| Formula | Space group | System | Functional | Theoretical minimum vertical band gap [eV] |
|---|---|---|---|---|
| CuPO<sub>3</sub> | P4<sub>2</sub>/mnm | - | HSE06 | 2.404 |
| Sn<sub>4</sub>Se<sub>3</sub>SC<sub>4</sub>N<sub>4</sub>F<sub>4</sub> | Pm | -1.5% isotropic strain within the (001) plane | GW (G0W0 from PBEsol) | 4.196 |